DFT results

r2SCAN+rVV10 predicts that BiSiTe₃ [No. 148] has an energy of decomposition releasing solid tellurium of 0.29 eV per Te atom and a weight loss as tellurium in the first decomposition step of 30.9 %.
r2SCAN+rVV10 predicts that silver bismuth telluride [No. 166] (remark: the crystal is unstable) has an energy of decomposition releasing solid tellurium of 0.14 eV per Te atom.